DFT results

* Pa-U-Co compound PaUCo₂ [P222₁]: PBEsol, harmonic lowest non-acoustic phonon frequency at Γ using the PBEsol functional (negative values denote imaginary modes) 45 1/cm, ω_max(Γ) (PBEsol, no NAC) 233 1/cm, minimum phonon wavenumber over wave vectors that double the unit cell (DFT-PBEsol, negative when imaginary) 33 1/cm, most negative phonon frequency (PBEsol, 0 if no imaginary modes) 0 1/cm, ω_max (PBEsol phonons) 235 1/cm, average phonon wavenumber in GGA-PBEsol 136 1/cm
* AlB2-type scandium diboride: PBEsol, harmonic lowest non-acoustic phonon frequency at Γ using the PBEsol functional (negative values denote imaginary modes) 426 1/cm, ω_max(Γ) (PBEsol, no NAC) 768 1/cm, minimum phonon wavenumber over wave vectors that double the unit cell (DFT-PBEsol, negative when imaginary) 264 1/cm, most negative phonon frequency (PBEsol, 0 if no imaginary modes) 0 1/cm, ω_max (PBEsol phonons) 803 1/cm, average phonon wavenumber in GGA-PBEsol 492 1/cm
* Sc-Rh-Sn compound ScRh₂Sn [Fm3̄m]: PBEsol, harmonic lowest non-acoustic phonon frequency at Γ using the PBEsol functional (negative values denote imaginary modes) 127 1/cm, ω_max(Γ) (PBEsol, no NAC) 240 1/cm, minimum phonon wavenumber over wave vectors that double the unit cell (DFT-PBEsol, negative when imaginary) 90 1/cm, most negative phonon frequency (PBEsol, 0 if no imaginary modes) 0 1/cm, ω_max (PBEsol phonons) 266 1/cm, average phonon wavenumber in GGA-PBEsol 157 1/cm
* La₄N₂O₂Se [R3m]: PBEsol, harmonic lowest non-acoustic phonon frequency at Γ using the PBEsol functional (negative values denote imaginary modes) 55 1/cm, ω_max(Γ) (PBEsol, no NAC) 460 1/cm, minimum phonon wavenumber over wave vectors that double the unit cell (DFT-PBEsol, negative when imaginary) 26 1/cm, most negative phonon frequency (PBEsol, 0 if no imaginary modes) 0 1/cm, ω_max (PBEsol phonons) 506 1/cm, average phonon wavenumber in GGA-PBEsol 219 1/cm